{"compound": "silver zinc tin sulfide (Ag2ZnSnS4)", "space_group": "I-42m", "method": "r²SCAN", "formation enthalpy [eV atom⁻¹]": -0.50}
{"compound": "Lu2C3N6", "space_group": "R32", "system": "+1.5% biaxial strain in the (10-10) plane", "method": "PBEsol", "frequency of the lowest Γ-point optical mode (negative values denote imaginary frequencies) [cm-1]": 88.65, "mean electronic dielectric constant ε_∞": 3.984, "zero-frequency electronic refractive index (directional average)": 1.996}
{"compound": "LaY5Cl6", "space_group": "Cm", "method": "rVV10", "density of electronic states g(E) within roughly 0.4 eV on either side of the Fermi level [states/eV per atom]": 1.024, "arithmetic mean of the Voigt and Reuss shear moduli [GPa]": 11.96, "isotropic Young's modulus in the Voigt–Reuss–Hill (VRH) scheme [GPa]": 31.40, "largest normal-mode wavenumber at the simulation cell's Brillouin-zone center [cm-1]": 267.0, "alloy formation enthalpy from the R-3m parent compounds YCl and LaCl [meV per atom]": 1.736, "Voigt-Reuss-Hill Poisson ratio ν_VRH": 0.313}
{"compound": "BaMgPdZn", "space_group": "Cm", "method": "PBEsol", "volume [A^3/atom]": 25.5}
{"compound": "In3AlPAs3", "space_group": "R3m", "system": "-3% uniaxial strain along [1-100]", "method": "r2SCAN+D4", "computed bandgap energy [eV]": 0.68}
{"compound": "NbMoPd", "space_group": "P4/nmm", "system": "+1% biaxial strain in the (001) plane", "method": "CHGNet 0.3.0 (machine-learned potential)", "remark": "without LO-TO splitting", "highest-frequency Γ mode without LO–TO splitting [cm-1]": 152}
{"compound": "Cs2NaInCl4", "space_group": "P2/m", "method": "r²SCAN", "computed bandgap energy [eV]": 3.17}
{"compound": "Y3Pt2NiGa3", "space_group": "P-62m", "method": "r2SCAN-L", "computed bandgap energy [eV]": 0.00}